DFT results

At the HSE06 ΔSCF on r²SCAN+rVV10 geometries level, an N atom (in C2H10N3Si; bonded to H, N and Si) of the adsorbed product of the step N-SiH(NMe2)2* + N2H4 → N-SiH(NMe2)(NHNH2)* + HNMe2 (earlier: SiH(NMe2)3 binds at N-H and loses NMe2 as HNMe2) on β-Si₃N₄(0001) surface with 6.0 NH₂ and 6.0 NH groups per nm² (θ = 0.67 nm⁻²) (remark: not checked against measurements; the product may have lower forms) shows a core-level N 1s binding-energy shift (relative to N bonded to 2 H and N in gaseous N2H4) of -2.77 eV.

According to r²SCAN ΔSCF, a Ga–Sc defect pair (Ga_Al–Sc_Al) in 2H-aluminum nitride (charge 0, atom: N with 2 Al at 1.87 Å, 1 Ga at 1.93 Å and 1 Sc at 2.07 Å, 1.9 Å from the defect) (remark: such values missed their lab check) has a core-level N 1s binding-energy shift (relative to the perfect crystal) of -0.21 eV, an initial-state part of the N 1s shift (relative to the perfect crystal) of 0.06 eV and a final-state (screening) part of the N 1s shift (relative to the perfect crystal) of -0.27 eV.

At the PBEsol ΔSCF on HSE06 geometries level, an N atom (bonded to 1 B at 1.50 Å and 2 Si at 1.75 to 1.78 Å; bonded to the added B; 5.2 Å into the amorphous Si3N4 from the interface) at a Si dangling bond (backed by three N) with B in place of the Si (charge 0; 6.6 Å into the amorphous Si3N4 from the interface) in a stack of SiO₂/Si₃N₄ (remark: atoms' shifts narrowly missed their lab check; one small model of the interface) shows a core-level N 1s binding-energy shift (relative to the same atom without the defect) of 0.04 eV, an initial-state part of the N 1s shift (relative to the same atom without the defect) of -0.03 eV and a final-state (screening) part of the N 1s shift (relative to the same atom without the defect) of 0.07 eV.

According to HSE06 ΔSCF on r²SCAN+rVV10 geometries, an N atom (in C12H29N3Ta; bonded to C and Ta) of the adsorbed product of the step O-H* + Ta(NtBu)(NEt2)3 → O-Ta(NtBu)(NEt2)2* + HNEt2 on hydroxylated monoclinic HfO₂(001) surface (7.6 bridging OH/nm²) (θ = 0.95 nm⁻²) (remark: not checked against measurements; the product may have lower forms) has a core-level N 1s binding-energy shift (relative to N bonded to C and Ta in gaseous Ta(NtBu)(NEt2)3) of -0.14 eV.